Task: estimate the r²SCAN result for the (101) facet of ordered chalcopyrite SnZnP2.
Answer: γ_surf 0.80 J m-2

Task: estimate the r²SCAN result for the (100) facet of CrNa3F6 [P2_1/c].
Answer: γ_surf 0.56 J m-2

Task: estimate the r²SCAN result for the (211) surface of LiAu3 [Pm-3m].
Answer: γ_surf 1.02 J m-2

Task: estimate the r²SCAN result for the (321) surface of Tl2MnSnTe4 [I-42m] (remark: may be polar).
Answer: γ_surf 0.27 J m-2

Q: What does r²SCAN give for the (201) surface of La5Hg2 [C2/c]?
A: The γ_surf is 0.83 J m-2.

Task: estimate the r²SCAN result for the (11-20) surface of Fe3Ni2 [R-3m].
Answer: γ_surf 2.19 J m-2

Q: What does r²SCAN+U give for the (111) facet of VCdCuO4 [Cmcm]?
A: The γ_surf is 0.72 J m-2.

Q: What does PBEsol give for the (100) surface of TbCu2In [Fm-3m]?
A: The γ_surf is 1.43 J m-2.

Task: estimate the r²SCAN result for the (0001) facet of In3ScS6 [R3].
Answer: γ_surf 0.27 J m-2

Task: estimate the r²SCAN+rVV10 result for the (110) facet of Cu2AgPS4 [Pmn2_1].
Answer: γ_surf 0.39 J m-2

Task: estimate the r²SCAN result for the (13-2) facet of Al4Mo3Si2 [C2].
Answer: γ_surf 2.06 J m-2

Q: What does r²SCAN give for the (211) facet of Be2PtTa2 [P4/mbm]?
A: The γ_surf is 2.95 J m-2.

Q: What does r²SCAN give for the (011) facet of AlLiSe2 [Pna2_1]?
A: The γ_surf is 0.54 J m-2.

Task: estimate the r²SCAN+rVV10 result for the (0001) facet of Ag3SbTe3 [R-3].
Answer: γ_surf 0.35 J m-2

Q: What does r²SCAN give for the (010) facet of La3As2Se [Immm]?
A: The γ_surf is 0.63 J m-2.

Q: What does r²SCAN+rVV10 give for the (210) facet of BaTe3 [P-42_1m]?
A: The γ_surf is 0.48 J m-2.

Task: estimate the r²SCAN result for the (211) facet of Zr2N [P4_2/mnm].
Answer: γ_surf 2.19 J m-2

Q: What does r²SCAN+rVV10 give for the (124) surface of In4SbP3 [Amm2]?
A: The γ_surf is 0.68 J m-2.

Q: What does r²SCAN give for the (100) facet of Al3Sr3N5 [P-1]?
A: The γ_surf is 1.03 J m-2.

Q: What does r²SCAN give for the (01-12) facet of silver subfluoride (Ag2F)?
A: The γ_surf is 0.70 J m-2.

Task: estimate the r²SCAN result for the (10-12) facet of GaSr3N3 [P6_3/m].
Answer: γ_surf 0.78 J m-2

Q: What does r²SCAN give for the (110) facet of GaCaN [P4/nmm]?
A: The γ_surf is 0.63 J m-2.

Q: What does r²SCAN+rVV10 give for the (110) facet of PdGe2 [Pnnm]?
A: The γ_surf is 1.07 J m-2.

Q: What does r²SCAN give for the (11-24) surface of CaLaZn10 [P6/mmm]?
A: The γ_surf is 1.16 J m-2.